Simulation summary

At the DFT (r2SCAN) level, Sc5NiGa4 in P4/mmm shows an average interband dielectric loss factor ε″ over the 800–2500 nm band of 33.
At the DFT (r2SCAN) level, NiNb₄As in P4/mcc shows an average interband dielectric loss factor ε″ over the 800–2500 nm band of 51.
According to DFT (r2SCAN), Cu₄SrAs₂ in R-3m has an average interband dielectric loss factor ε″ over the 800–2500 nm band of 6.7.
At the DFT (r2SCAN) level, Rh₂FeMo in I4/mmm shows an average interband dielectric loss factor ε″ over the 800–2500 nm band of 35.
At the DFT (r2SCAN) level, YPt9Al2 in P4/mmm shows an average interband dielectric loss factor ε″ over the 800–2500 nm band of 36.
According to DFT (r2SCAN), RuCePO in P4/nmm has an average interband dielectric loss factor ε″ over the 800–2500 nm band of 17.
At the DFT (r2SCAN) level, Pt₄La₂GeAs₃ in P-4m2 shows an average interband dielectric loss factor ε″ over the 800–2500 nm band of 25.
At the r2SCAN+rVV10 level, CuS2F in C2221 shows an average interband dielectric loss factor ε″ over the 800–2500 nm band of 17.
At the DFT (r2SCAN) level, GaZnAuNb in Pmmm shows an average interband dielectric loss factor ε″ over the 800–2500 nm band of 20.
At the DFT (r2SCAN) level, Y2Pt3GeSi4 in P-4m2 shows an average interband dielectric loss factor ε″ over the 800–2500 nm band of 31.
According to r2SCAN+rVV10, Bi₃La₈AsTe₄ in R-3m has an average interband dielectric loss factor ε″ over the 800–2500 nm band of 2.4.
At the DFT (r2SCAN) level, Pd₂Ca₂Ge₃ in Cmcm shows an average interband dielectric loss factor ε″ over the 800–2500 nm band of 20.
According to DFT (r2SCAN), Ca2Au9Zn3 in C222 has an average interband dielectric loss factor ε″ over the 800–2500 nm band of 37.
According to DFT (r2SCAN), ZnZr₂Si in P2₁/m has an average interband dielectric loss factor ε″ over the 800–2500 nm band of 22.
At the DFT (r2SCAN) level, IrRh₃Y₂Si₄ in P-4m2 shows an average interband dielectric loss factor ε″ over the 800–2500 nm band of 35.
At the DFT (r2SCAN) level, NiFe₂Mo in P4/mmm shows an average interband dielectric loss factor ε″ over the 800–2500 nm band of 43.
According to DFT (r2SCAN), InLa in Cmcm has an average interband dielectric loss factor ε″ over the 800–2500 nm band of 26.
At the DFT (r2SCAN) level, PtV₃Nb₂ in P6₃/mmc shows an average interband dielectric loss factor ε″ over the 800–2500 nm band of 53.
According to DFT (r2SCAN), Ru₃ScB₄ in Cmcm has an average interband dielectric loss factor ε″ over the 800–2500 nm band of 11.
At the r2SCAN+rVV10 level, GaInSr₂N in P2₁/m shows an average interband dielectric loss factor ε″ over the 800–2500 nm band of 7.7.
At the DFT (r2SCAN) level, Al₅Mg₃ in P6₃/mmc shows an average interband dielectric loss factor ε″ over the 800–2500 nm band of 115.
According to DFT (r2SCAN), AlMo₄Ti in C2/m has an average interband dielectric loss factor ε″ over the 800–2500 nm band of 42.
At the DFT (r2SCAN) level, Ga₅Ba₃ in P6₃/mmc shows an average interband dielectric loss factor ε″ over the 800–2500 nm band of 25.
According to DFT (r2SCAN), Ga₃AuY₃Ge₂ in P-62m has an average interband dielectric loss factor ε″ over the 800–2500 nm band of 36.
At the DFT (r2SCAN) level, PtPd₂Nb₂ in Immm shows an average interband dielectric loss factor ε″ over the 800–2500 nm band of 38.
According to DFT (r2SCAN), HfSiSe in P4/nmm has an average interband dielectric loss factor ε″ over the 800–2500 nm band of 16.
According to DFT (r2SCAN), Ti₅H₆ in Immm has an average interband dielectric loss factor ε″ over the 800–2500 nm band of 33.
According to DFT (r2SCAN), RhSb in Pnma has an average interband dielectric loss factor ε″ over the 800–2500 nm band of 21.
At the DFT (r2SCAN) level, VTi₅C₃ in C2/m shows an average interband dielectric loss factor ε″ over the 800–2500 nm band of 23.
At the DFT (r2SCAN) level, Hf2Ni2Sn in P4/mbm shows an average interband dielectric loss factor ε″ over the 800–2500 nm band of 32.
According to DFT (r2SCAN), PdRh₆Hf₅ in Immm has an average interband dielectric loss factor ε″ over the 800–2500 nm band of 31.
At the DFT (r2SCAN) level, Ni₂Sr₂GeN in Immm shows an average interband dielectric loss factor ε″ over the 800–2500 nm band of 14.